Computed values

r²SCAN gives SiO$_{2}$ [P3$_{1}$21, no. 152] (α-quartz structure, uniaxial tension along [10$\bar{1}$1], all other stress components relaxed) (remark: the indices depend on the axes' setting, which may be turned 180° about c from the usual one) a lateral strain ε$_{lat}$ normal to the plane containing the load axis and [$\bar{1}$2$\bar{1}$0] at 27.5% longitudinal tensile strain of -7.5 %, a lateral strain ε$_{lat}$ normal to the plane containing the load axis and [$\bar{1}$2$\bar{1}$0] at 30% longitudinal tensile strain of -7.9 %, a lateral strain ε$_{lat}$ normal to the plane containing the load axis and [$\bar{1}$2$\bar{1}$0] at 32.5% longitudinal tensile strain of -8.2 %, a lateral strain ε$_{lat}$ normal to the plane containing the load axis and [$\bar{1}$2$\bar{1}$0] at 35% longitudinal tensile strain of -8.6 % and a lateral strain ε$_{lat}$ normal to the plane containing the load axis and [$\bar{1}$2$\bar{1}$0] at 37.5% longitudinal tensile strain of -8.6 %.